Computed values

low-density a-InGaZnO₄ model with ρ = 5.53 g·cm⁻³, O atom (bonded to 3 In and 1 Ga; 3.01 Å from the defect) at an O vacancy holding one H (charge +1; as H on metal; the missing O was bonded to 4 In; nearest metals In at 2.2 Å, In at 2.3 Å, In at 2.5 Å, In at 2.5 Å and Ga at 3.5 Å) / DFT (r2SCAN) (remark: such values missed their lab check; a learned potential made the glass) / ¹⁷O quadrupole coupling constant (C_Q) -2.78 MHz / electric-field-gradient (EFG) asymmetry η 0.88
dried a-SiO₂ with strained, exposed Si sites and 1.4 free OH/nm², reaction Si2H6 → SiH2(SiH3)* + H* (opening one of the surface's Si-O bonds), cell footprint 1.45 nm² / ωB97M-V//r2SCAN+rVV10 with a CCSD(T) cluster correction (remark: not checked against measurements; one patch of a glass that a learned potential made; the slab has a lower form) / energy of the adsorbed products relative to the separated reactants -1.77 eV